{"formula": "Cl-modified Ru(0001) (5.3 Cl nm⁻² added to the bare surface)", "case": "recoil ejection of RuCl from the surface, kick along the outward normal to the group fragment of 1 Ru and 1 Cl as a whole with ligands that it shared with its neighbours, which has 9 Ru-Ru and 2 Cl-Ru bonds to the surface and whose Ru lies 1.96 Å below the highest atom, 0.76 nm² cell at 0 K, one trajectory after a recoil of 9.321 eV", "xc": "r2SCAN molecular dynamics", "force pulling the fragment of 1 Ru and 1 Cl back (at 15.41 fs) [eV/Å]": 3.38, "force pulling the fragment of 1 Ru and 1 Cl back (at 31.72 fs) [eV/Å]": 2.70, "force pulling the fragment of 1 Ru and 1 Cl back (at 49.36 fs) [eV/Å]": 2.64, "force pulling the fragment of 1 Ru and 1 Cl back (at 69.58 fs) [eV/Å]": 2.45, "force pulling the fragment of 1 Ru and 1 Cl back (at 91.24 fs) [eV/Å]": 2.18, "force pulling the fragment of 1 Ru and 1 Cl back (at 118.25 fs) [eV/Å]": 1.78}